According to r²SCAN + Landauer transport, the Σ9(221)[1-10] STGB in CsCl-type NiAl with Mn substituted for Al (1.35 solute atoms/nm²) (remark: this method missed its lab check on pure metals' clean boundaries; a lower structure may exist; what a magnetic solute adds depends strongly on the functional; may not be converged) has an AR_↑ of 2.25 fΩ m² and a spin-down specific resistance of 2.32 fΩ m².
According to PBEsol + Landauer transport, the Σ9(221)[1-10] STGB in CsCl-type RuAl with Co substituted for Al (1.25 solute atoms/nm²) (remark: the same calculation in r2SCAN missed its lab check on pure metals' clean boundaries; what a magnetic solute adds depends strongly on the functional; the functionals differ on the solute's moment; may not be converged) has an AR_↑ of 1.91 fΩ m² and a spin-down specific resistance of 2.13 fΩ m².